Formula, Symmetry, Case, Functional, Remark, Result
bare rutile SnO2(110), -, "ordered monolayer of the carboxylic acid C3H6O2 (R-COOH → RCOO* + H*, R = ethyl, H* on a surface anion)", optB88-vdW on rev-vdW-DF2 geometries, "this kind of calculation missed its lab check; sensitive to the slab's thickness; at one density or more, not every molecule is bonded to the surface; at one density or more, protons moved, so the layer isn't quite the equation's product", "packing density with the lowest energy per molecule among 2.33, 3.11 and 4.66 2.33 molecules/nm²"
θ-Al2O3, -, "N_O-v_Al, charge -2, spin 1, on the Al site with 4 O at a mean 1.77 Å and the O site with 3 Al at a mean 1.83 Å, about Cs symmetry, nucleus: O with 4 Al at 1.81 to 2.09 Å, 2.44 Å from the atom with the most spin", r2SCAN on HSE06 geometries, in a test radical the isotropic part was over 25% off the all-electron value, isotropic ¹⁷O hyperfine constant A_iso -25.2 MHz; anisotropic part b of the ¹⁷O hyperfine interaction (A∥ = a_iso + 2b) -6.66 MHz
"W(CO)6 at the H-terminated 4H-SiC(0001) surface, one H atom per topmost Si", -, molecularly adsorbed at 1.02 per nm², RPBE-D3//r2SCAN+rVV10, not checked against measurements, adsorption energy E_ads (negative = exothermic) -0.35 eV
"Al(CH3)2/Al3Sc(111) (Al/Sc termination, acac precoverage 2.5 × 10¹⁴ cm⁻²)", -, "2.03 nm² cell, acac: acetylacetonate", r2SCAN+rVV10//rev-vdW-DF2, the same calculation in rev-vdW-DF2 missed its lab check on clean surfaces; the clean surface's cell may differ in width; it binds differently on the clean surface, weakening of adsorption relative to the clean surface (positive if weaker) -0.09 eV
MoSi2, I4/mmm, Cr migration by the interstitial mechanism, DFT-r2SCAN, -, Cr magnetic moment at the saddle point 0.94 Bohr magnetons; transition-state relaxation volume 21.0 Å3; shortest Cr-Si interatomic distance at the saddle point 2.04 Å; shortest Cr-Mo interatomic distance at the saddle point 2.40 Å
TiN(111) surface with every next-layer N site occupied by NH, -, "reaction N-H* + SiH2Cl2 → N-SiH2Cl* + HCl (first ligand exchange), 0.93 nm² simulation cell", rev-vdW-DF2//r2SCAN+rVV10, r2SCAN+rVV10 missed its lab check on barriers, "forward reaction barrier from the adsorbed state 0.49 eV; relative energy of the transition state (zero = separated reactants) 0.18 eV; Ea,rev (from an intermediate) 1.00 eV; overall kinetic barrier for reaction and desorption (largest cumulative climb between any state and a later one) 0.49 eV"
(101) surface of α-cristobalite SiO2 with 4.9 Q³ silanols/nm², -, "band of the O-H stretch of OH bonded to Si (one mode per cell) at the reacting site before the step O-Hf(C5H5)(OH)2* + H2O → O-Hf(OH)3* + CpH (earlier: HfCp(NMe2)3 binds at O-H and loses NMe2 as HNMe2, then H2O replaces the grafted group's NMe2 with OH, releasing HNMe2 (twice)), slab model with a cell area of 1.6 nm²", r2SCAN+rVV10, such values missed their lab check in r2SCAN+rVV10, harmonic vibrational wavenumber ν̃ 3777 1/cm; Morse-corrected vibrational frequency 3587 1/cm; harmonic band position after H → D exchange 2750 1/cm
ZnTe, F-43m, "Ge on Zn's site, in its lowest form at each charge", DFT-HSE06, not checked against measurements, "(+/0) charge transition level above the VBM 0.82 eV; shift per unit pressure of the (+1/0) defect level measured from the valence band edge, ET − EV 20 meV/GPa; rate of change with pressure of EC − ET for the (+1/0) level 89 meV/GPa"
gaseous Pt(acac)(OOH), -, acac: acetylacetonate, ωB97X-D3(BJ), -, permanent electric dipole moment (μ) 3.93 D
Pca2_1 HfO2 (111) slab in vacuum (10 cation layers), -, "P along c, adsorption of 1 OH⁻ on the P+ surface and 1 H⁺ on the P− surface per 45 Å²", r2SCAN+rVV10, not checked against measurements, ECN of cation layer 1 from the P+ surface 6.1; ECN of cation layer 2 from the P+ surface 6.8; ECN of cation layer 3 from the P+ surface 6.8; ECN of cation layer 4 from the P+ surface 6.8; ECN of cation layer 5 from the P+ surface 6.8; ECN of cation layer 6 from the P+ surface 6.8
hydroxylated hexagonal-phase La2O3 (0001) (OH coverage = 10.0 nm⁻²), -, "reaction O-La(C5H5)2* + H2O → O-La(C5H5)(OH)* + CpH (co-reactant's ligand exchange; following O-H* + LaCp3 → O-La(C5H5)2* + CpH; the grafted La is bonded to one O and two OH of the surface), 1.20 nm² simulation cell", r2SCAN+rVV10, the reference surface relaxed to a lower form; the surface rearranged as it relaxed, length of the newly formed La-O bond in the product 2.31 Å
non-crystalline In-Ga oxide of metal composition In:Ga = 2:1, -, "O atom (bonded to 3 In and 1 Ga; 3.51 Å from the defect) at interstitial H (charge -1; as H on metal; nearest metals Ga at 1.6 Å, In at 2.3 Å, In at 2.9 Å, In at 3.5 Å and In at 3.6 Å)", DFT-r2SCAN, "not checked against measurements; a learned potential made the glass; usually not the lowest form at this charge; includes a lasting rearrangement of the glass; without the cell's charged background, about 0.2 eV higher per unit of positive charge; with the core hole its sign may differ", initial-state ΔBE(O 1s) vs. the O mean in the defect-free film 0.66 eV; initial-state oxygen 1s core-electron binding energy minus that of the same atom without the defect 0.18 eV
"Er/Ta co-substituted rutile TiO2 (1 Er and 1 Ta per 16 f.u., each replacing one Ti)", -, "most stable ordering identified (Cm), optimized at zero stress, undistorted rutile axes labeled so that a ≤ b", DFT (LDA), not checked against measurements; the rutile cell can't hold a distortion that may lower it; functionals disagree on how polar it is; undoped rutile TiO2 comes out much too soft; includes local shifts around the defects, mean Ti polar displacement along the a axis 0.003 Å; polar displacement parallel to b averaged over titanium sites 0.003 Å; average Ti polar off-centering along c 0.011 Å
protonolysis reaction Al(OH)2F(g) + H2O(g) → Al(OH)3(g) + HF(g), -, -, PW6B95-D3(BJ)//ωB97X-D3(BJ), -, H(products) − H(reactants) at 298 K 45.6 kJ mol⁻¹
"P_Se-substituted γ-InSe (R3m) at an P fraction of 6.25% on the Se site, 1.1×10²¹ cm⁻³", -, "bulk layered, fixed cell of the undoped crystal (r2SCAN+rVV10), periodic neutral dopants, lower-half site (along z) with 3 In nearest neighbors, 3m site, SOC excluded", TASK on r2SCAN+rVV10 geometries, "not checked against measurements; another form is close in energy, and other methods may prefer it", ⟨E⟩ of the P p level in the valence band w.r.t. the valence band top -1.24 eV; bottom of the P p level in the valence band (above the valence band edge) -1.72 eV; top of the P p-like level in the VB relative to the VBM -0.95 eV; occupation of the P p level in the valence band 100 %; share on P of the P p level in the valence band 30 %
bare RuAl(110), -, "ordered monolayer of the phosphonic acid C8H19O3P (R-PO(OH)2 → RPO3H* + ½ H2, R = octyl), 3.19 molecules per nm², 2 per cell", rev-vdW-DF2, this kind of calculation missed its lab check; r2SCAN+rVV10's magnetism here may be an artefact, "film thickness from the topmost atom of the uncoated substrate to the topmost atom of the monolayer, ignoring hydrogen 8.6 Å"